First-principles data

| crystal | symmetry | case | theory | remark | result |
|---|---|---|---|---|---|
| FIPb | - | ultrathin sheet, biaxially strained in plane by +0.75% | vdW-DF-cx | without LO-TO splitting | ω_max(Γ) 334 cm-1 |
| L12 LuAl3 | Pm-3m | - | r2SCAN | doubtful | Fermi velocity averaged over the Fermi surface 8.217 10⁵ m/s |
| Si4Ti3W | Pmm2 | - | BLYP | - | calculated energy gap 0.00 eV |
| Be4CdS5 | R3m | - | PBEsol | - | mh* (harmonic average over directions) 0.712 m₀ |
| S3SeZn4 | Pm | +1.5% [001] uniaxial strain, lateral dimensions fixed | r2SCAN | - | mh* (harmonic average over directions) 0.438 m₀; E_strained − E_unstrained 1.484 meV atom⁻¹; applied uniaxial stress (σ > 0 for tension) 1.699 GPa |
| ZrMoN2 | P-6m2 | +2% biaxial strain in the (0001) plane | r2SCAN | - | D(E) averaged from about 0.2 eV below to about 0.2 eV above EF 0.208 states/eV per atom; Fermi velocity averaged over the Fermi surface 2.298 10⁵ m/s |
| PbSiSn2 | R3m | - | PET-OMAD-S (machine-learned potential) | - | mean atomic volume 32.2 Å³ per atom |
| AuH4K3O4 | Imm2 | - | PBEsol | - | mean atomic volume 13.0 Å³ per atom |
| WMoS2Se2 | P3m1 | +0.5% biaxial strain in the (0001) plane | GFN1-xTB (tight binding) | - | mean atomic volume 18.3 Å³ per atom |
| WGeSiO6 | P2 | - | PBE | - | lattice parameter a 4.687 Å; unit cell dimension b 6.453 Å; c-axis length 5.338 Å; density 4.267 g/cm3; mean distance to the closest neighbouring atom 1.705 Å; ∠(a, c) of the conventional cell 113.5 degrees |
| Cu2F3 | R-3c | - | HSEsol | - | calculated energy gap 0.00 eV |
| ReS4Ti | P-6m2 | - | rev-vdW-DF2 | - | enthalpy of formation -0.88 eV/atom |